{"compound": "Ca4BiSeSI", "space_group": "I-4m2", "method": "WC", "remark": "doubtful", "direction-averaged hole mass m_h (harmonic mean) [m0]": 0.378}